Calculated properties

ordered inverse spinel Zn2TiO4 by r²SCAN -> minimum Ti–O interatomic distance 1.91 Å, minimum Zn–O interatomic distance 1.97 Å
Ca5Al6O14 (space group Cmc21) by r²SCAN -> minimum Al–O interatomic distance 1.74 Å, minimum Ca–O interatomic distance 2.27 Å